Computed values

Within DFT (r2SCAN), an excess electron self-trapped as a small polaron in LiSr2CN2Br3 [#227] is found to have an energy gain of the trapped state over the delocalized state of 0.58 eV, a trap level below the conduction band edge of 2.87 eV and a lattice distortion energy of 2.29 eV.

A self-trapped hole in BaMgTe2 [Pnma] was studied in r²SCAN+rVV10, where its energy gain of the trapped state over the delocalized state equals 0.23 eV.

A self-trapped hole (STH) in příbramite (CuSbSe2) was studied in r²SCAN+rVV10 (remark: no self-trapped carrier was found), where its energy gain of the trapped state over the delocalized state equals 0.00 eV.

Within DFT (r2SCAN), an excess electron self-trapped as a small polaron in calcium aluminum oxide (Ca4Al6O13) [#217] (remark: no self-trapped carrier was found) is found to have an energy gain of the trapped state over the delocalized state of 0.00 eV.